With LDA, we obtain for aluminum-site silicon in AgAl (P-6m2) (biaxial ε∥ = -0.8% on (0001), 8.33% Si) a cell parameter a of 2.874 Å, a cell parameter along the c axis of 4.366 Å, a ⟨d⟩ from the doped site to its 12 NNs of 2.804 Å and a change in cell volume per atom of 0.084 %.

With LDA, we obtain for the (110) Al2CuNi surface (P4/mmm) (4.1 Å slab) a work function Φ of 4.8 eV.

With r²SCAN+D3(BJ)-ATM, we obtain for Mo3ReS8 (Pmm2) a density of states N(E) averaged over approximately EF ± 0.4 eV of 0.235 states/eV per atom.

With GGA-PBEsol, we obtain for CdO6Zn5 (P3m1) a cell parameter a of 3.268 Å and a cell parameter along the c axis of 16.10 Å.

With GGA-PBEsol, we obtain for neutral carbon on the silicon site (site 2 of 3) in 6H-CSi (P6_3mc) (C-rich environment, 48 atoms per supercell) an E_form of 3.2 eV.

Calculations on Al2Ga9InS9Se3 (P31m) with PBE+D3(BJ) yield a heat of formation of -0.7 eV/atom.

Calculations on B4CaLi8O12Sr (P2/m) with GGA-PBE yield a density ρ of 2.522 g/cc, a mean nearest-neighbour (NN) spacing of 1.653 Å, a cell parameter a of 8.386 Å, a length of lattice vector b of 3.551 Å, a cell parameter along the c axis of 9.254 Å and a lattice angle β of the conventional cell of 91.28 degrees.

Calculations on the (11-20) surface of Ga2AlAsSb2 (P3m1) (8.5 Å film) with SevenNet-l3i5 (machine-learned potential) yield an E_surf of 0.4 J m⁻².